Calculated properties

- ordered Cd0.5Zn0.5Pd [#225]: MACE-MPA-0 (machine-learned potential) C11 110.4 GPa, C12 113.3 GPa, C44 49.95 GPa
- Nb [Fm-3m]: MACE-MPA-0 (machine-learned potential) (remark: doubtful: the cell is unstable against strain in DFT) C11 73.90 GPa, C12 251.0 GPa, C44 -61.99 GPa
- RhCuAl6 [#187]: PET-OMat-S (machine-learned potential) C11 130.3 GPa, C12 134.2 GPa, C13 55.34 GPa, C33 189.5 GPa, C44 23.07 GPa
- ScRhAuSn [#119]: PET-OMat-S (machine-learned potential) C11 151.1 GPa, C12 87.31 GPa, C13 119.3 GPa, C33 132.5 GPa, C44 44.15 GPa
- NdY2O4Cl [#123]: MACE-MPA-0 (machine-learned potential) C11 173.2 GPa, C12 49.71 GPa, C13 5.42 GPa, C33 50.45 GPa, C44 -41.34 GPa
- RhPtAgAl [F-43m]: HSE06 hybrid DFT (remark: doubtful: the cell is unstable against strain in DFT) C11 157.1 GPa, C12 197.4 GPa, C44 19.85 GPa